Compound & Symmetry & Theory & Result \\
\hline
Sc-Zn-Ga-Al compound Sc$_4$ZnGaAl$_2$ & R$\bar{3}$m, #166 & r²SCAN & mean Bader atomic volume of scandium 12.5 Å3; mean Bader atomic volume of zinc 22.6 Å3; mean Bader atomic volume of gallium 26.1 Å3; mean Bader atomic volume of aluminum 26.3 Å3 \\
PbTiO3 & Cc & r²SCAN & mean Bader atomic volume of lead 24.4 Å3; mean Bader atomic volume of titanium 7.4 Å3; mean Bader atomic volume of oxygen 14.3 Å3 \\
Ac$_2$MgFeO$_6$ (actinium magnesium iron oxide) & C2/m, #12 & r²SCAN+U & mean Bader atomic volume of magnesium 4.3 Å3; mean Bader atomic volume of iron 6.6 Å3; mean Bader atomic volume of actinium 19.9 Å3; mean Bader atomic volume of oxygen 12.3 Å3 \\
Mg-Ti-Pt-Zn compound MgTiPtZn & F$\bar{4}$3m, #216 & r²SCAN & mean Bader atomic volume of magnesium 5.5 Å3; mean Bader atomic volume of titanium 11.2 Å3; mean Bader atomic volume of platinum 28.3 Å3; mean Bader atomic volume of zinc 15.5 Å3 \\
Mg-Cu-Zn compound Mg$_3$CuZn$_2$ & Cmcm, #63 & r²SCAN & mean Bader atomic volume of magnesium 8.2 Å3; mean Bader atomic volume of copper 30.1 Å3; mean Bader atomic volume of zinc 23.4 Å3 \\
ScPu$_2$Br$_6$ (scandium plutonium bromide) & C2/m, #12 & r²SCAN+rVV10 & mean Bader atomic volume of scandium 11.8 Å3; mean Bader atomic volume of plutonium 23.8 Å3; mean Bader atomic volume of bromine 35.3 Å3 \\
Ba$_6$H$_8$S & R$\bar{3}$, #148 & r²SCAN & mean Bader atomic volume of barium 31.4 Å3; mean Bader atomic volume of hydrogen 16.7 Å3; mean Bader atomic volume of sulfur 35.6 Å3 \\
Cs$_2$UW$_3$O$_{12}$ (cesium uranium tungsten oxide) & P2/m, #10 & r²SCAN+U & mean Bader atomic volume of cesium 37.7 Å3; mean Bader atomic volume of uranium 15.6 Å3; mean Bader atomic volume of tungsten 8.8 Å3; mean Bader atomic volume of oxygen 14.8 Å3 \\
PdCuZn2 & Fm-3m & r²SCAN & mean Bader atomic volume of palladium 17.1 Å3; mean Bader atomic volume of copper 12.6 Å3; mean Bader atomic volume of zinc 11.7 Å3 \\
InZr$_4$Te$_8$ (indium zirconium telluride) & R$\bar{3}$m, #166 & r²SCAN+rVV10 & mean Bader atomic volume of indium 24.2 Å3; mean Bader atomic volume of zirconium 15.3 Å3; mean Bader atomic volume of tellurium 42.1 Å3 \\
KPbCrCl$_6$ (potassium lead chromium chloride) & P312, #149 & r²SCAN+U+rVV10 & mean Bader atomic volume of potassium 21.8 Å3; mean Bader atomic volume of lead 24.7 Å3; mean Bader atomic volume of chromium 9.2 Å3; mean Bader atomic volume of chlorine 32.7 Å3 \\
CsRbKH$_3$ (cesium rubidium potassium hydride) & P2$_1$/m, #11 & r²SCAN+rVV10 & mean Bader atomic volume of cesium 42.3 Å3; mean Bader atomic volume of rubidium 31.8 Å3; mean Bader atomic volume of potassium 24.2 Å3; mean Bader atomic volume of hydrogen 20.1 Å3 \\
KHSi$_2$O$_5$ & Pnma, #62 & r²SCAN & mean Bader atomic volume of potassium 21.1 Å3; mean Bader atomic volume of hydrogen 1.2 Å3; mean Bader atomic volume of silicon 2.8 Å3; mean Bader atomic volume of oxygen 18.4 Å3 \\
MgHf$_2$N$_3$ (magnesium hafnium nitride) & Pnma, #62 & r²SCAN & mean Bader atomic volume of magnesium 4.7 Å3; mean Bader atomic volume of hafnium 10.7 Å3; mean Bader atomic volume of nitrogen 13.7 Å3 \\
Cs$_3$Sc$_2$As$_3$ (cesium scandium arsenide) & P2$_1$/m, #11 & r²SCAN+rVV10 & mean Bader atomic volume of cesium 40.4 Å3; mean Bader atomic volume of scandium 13.0 Å3; mean Bader atomic volume of arsenic 46.7 Å3 \\
Ni-Cu-Zn compound Ni$_5$Cu$_2$Zn$_5$ & C2/m, #12 & r²SCAN & mean Bader atomic volume of nickel 12.0 Å3; mean Bader atomic volume of copper 11.6 Å3; mean Bader atomic volume of zinc 11.3 Å3 \\
Li-Sr-In compound Li$_2$Sr$_3$In & P$\bar{3}$m1, #164 & r²SCAN & mean Bader atomic volume of lithium 5.4 Å3; mean Bader atomic volume of strontium 27.7 Å3; mean Bader atomic volume of indium 84.4 Å3 \\
RbCd$_2$F$_5$ (rubidium cadmium fluoride) & Immm, #71 & r²SCAN & mean Bader atomic volume of rubidium 23.4 Å3; mean Bader atomic volume of cadmium 13.8 Å3; mean Bader atomic volume of fluorine 13.9 Å3 \\
La-Rh-Pd-Ga compound La$_2$RhPd$_3$Ga$_4$ & P$\bar{4}$m2, #115 & r²SCAN & mean Bader atomic volume of lanthanum 21.8 Å3; mean Bader atomic volume of rhodium 20.9 Å3; mean Bader atomic volume of palladium 21.8 Å3; mean Bader atomic volume of gallium 15.8 Å3 \\
BiTiO$_3$Cl & C2/m, #12 & r²SCAN+rVV10 & mean Bader atomic volume of bismuth 18.9 Å3; mean Bader atomic volume of titanium 6.9 Å3; mean Bader atomic volume of oxygen 13.4 Å3; mean Bader atomic volume of chlorine 28.8 Å3 \\
Ta$_2$PdSe$_7$ (tantalum palladium selenide) & C2/m, #12 & r²SCAN+rVV10 & mean Bader atomic volume of palladium 15.8 Å3; mean Bader atomic volume of tantalum 12.8 Å3; mean Bader atomic volume of selenium 26.1 Å3 \\
Na$_3$Sr$_2$TaO$_6$ (sodium strontium tantalum oxide) & C2/m, #12 & r²SCAN & mean Bader atomic volume of sodium 8.9 Å3; mean Bader atomic volume of strontium 16.6 Å3; mean Bader atomic volume of tantalum 9.2 Å3; mean Bader atomic volume of oxygen 17.0 Å3 \\
Mg-In compound Mg$_3$In$_4$ & I4/mmm, #139 & r²SCAN & mean Bader atomic volume of magnesium 9.4 Å3; mean Bader atomic volume of indium 34.9 Å3 \\
B1 lithium chloride & - & r²SCAN & mean Bader atomic volume of lithium 3.6 Å3; mean Bader atomic volume of chlorine 29.8 Å3 \\